Simulation summary

DFT (LDA) predicts that an atomically thin sheet of Ga2SeS (bilayer, 0° twist, S at the hollow site) (remark: doubtful) has an electron affinity of 4.2 eV.
DFT-r2SCAN predicts that an atomically thin sheet of tin(IV) sulfide (parallel bilayer, S-on-S stacking) has an electron affinity of 5.3 eV.
DFT (LDA) predicts that an atomically thin sheet of In2SeS (bilayer, 180° twist, Se on top of S) (remark: doubtful) has an electron affinity of 5.2 eV.
PBE+D3(BJ) gives an atomically thin sheet of molybdenum(IV) telluride an electron affinity of 3.6 eV.
DFT (LDA) predicts that an atomically thin sheet of BiSbSe2Te (parallel-stacked bilayer, Se on top of Te) has an electron affinity of 4.9 eV.
PBE0@PBE gives an atomically thin sheet of Bi2Se2Te (parallel-stacked bilayer, Se on top of Bi) an electron affinity of 4.3 eV.
HSE06@PBE predicts that an atomically thin sheet of GeBi2Te4 (parallel bilayer, Te-on-Te stacking) has an electron affinity of 4.0 eV.
PBE+D3(BJ) gives a sheet of WSSe (two layers, turned 180°, Se over S) (remark: doubtful) an electron affinity of 4.7 eV.
PBE+D3(BJ) gives a sheet of InSe (two layers, turned 180°, Se over a hollow) an electron affinity of 4.6 eV.
HSE06@PBE predicts that an atomically thin sheet of lead dibromide has an electron affinity of 4.0 eV.
DFT (LDA) predicts that a sheet of MoS2 (two layers, parallel, S over a hollow) (remark: doubtful) has an electron affinity of 4.2 eV.
DFT-HSE06 gives an atomically thin sheet of InSbSe2Te (remark: doubtful) an electron affinity of 4.9 eV.
HSEsol predicts that an atomically thin sheet of BiAsSe2Te (parallel-stacked bilayer, Te on top of Bi) (remark: doubtful) has an electron affinity of 5.4 eV.
DFT (LDA) predicts that an atomically thin sheet of gallium(II) selenide (bilayer, 180° twist, Se on top of Ga) has an electron affinity of 4.1 eV.
DFT-PBE gives a sheet of PtS2 an electron affinity of 4.5 eV.
PBE+D3(BJ) gives an atomically thin sheet of hafnium(IV) selenide (bilayer, one layer rotated by 180°, Se directly above Se) an electron affinity of 5.5 eV.